DFT results

Crystal & Space group & System & Method & Result \\
\hline
KScCl3 & P63/mmc & - & r²SCAN+rVV10, for the best-conducting or the mean polarisation & interband onset energy (interband ε₂ = 1, best-conducting or average polarisation) 6.06 eV; lowest plasmon excitation energy (polarization-averaged or polarized along the best-conducting direction) 2.08 eV \\
MoSb2O6 & Pc & - & r²SCAN+rVV10 & net magnetization 0.00 μB per atom \\
Cr$_4$NbN$_5$ & P-6m2 & element: Cr & r²SCAN+U+V & average linear-response Hubbard U (r2SCAN) 6.16 eV; average intersite interaction V with the ligands from r2SCAN linear-response theory 0.83 eV \\
RuOsB4 & Pmm2 & - & r2SCAN meta-GGA & atomic volume 9.1 Å³ per atom \\